B2 AlCo was studied in PBEsol+DMFT, where its largest paramagnetic-state d-shell local moment at long times equals 0.141 μB and its maximum equal-time d-shell moment equals 1.312 μB. Within GGA-PBEsol, AlGa7P6As2 in Cmm2 is found to have a calculated maximum bandgap in the neighbourhood of the Fermi energy of 1.286 eV and a calculated HOMO-LUMO energy gap ΔE_HL of 1.286 eV. Within HSE, Ru3CuAl2 in P-3m1 is found to have a calculated bandgap energy of 0.0 eV. The (11-20) surface of Ca2TeCl2 in P-3m1 (9.0 Å film) was studied in LDA, where its ionisation energy equals 4.9 eV.